Q: What does PET-MAD-S 1.6 (machine-learned potential) give for MoOI2Cl2 (P1) (remark: doubtful: it includes the strain energy of another functional's geometry)?
A: The E_mix (ref. MoOCl4 and MoOI4, both I4) is -6.806 meV atom⁻¹.

Q: What does LMBJ give for Ca4SnTe5 (I4/mmm)?
A: The computed bandgap energy is 0.93 eV.